Computed values

C15 YbIr2, neutral V_Ir, supercell size: 24 atoms, chemical potential limit: Yb-rich; PBEsol; energy of formation 0.91 eV
FeCo4Cu3 in Pmmm; SevenNet-0 (machine-learned potential); average volume per atom 11.4 Å³/atom
CdSn4Te5 in I4; MACE-MPA-0 (machine-learned potential); average volume per atom 32.0 Å³/atom
wolframite-type indium orthoniobate, Ag_In, x_Ag = 25%; PBEsol (remark: doubtful: the cells may be in different spin or electronic states, so their differences needn't come from the stated change); M_tot per cell 1.982 Bohr magnetons